Formula & Space group & Case & Functional & Remark & Result \\
\hline
Mg$_4$RhAg & P4/mmm & Zn$_{\mathrm{Ag}}$ center, sublattice concentration 1/4 & r2SCAN & doubtful & density of states within about 0.4 eV of the Fermi level 0.298 states/eV per atom \\
CaHg & - & (110)-oriented film, ca. 10 Å thick, outermost mercury exchanged for cadmium & PBEsol+D3 & - & work function 3.30 eV \\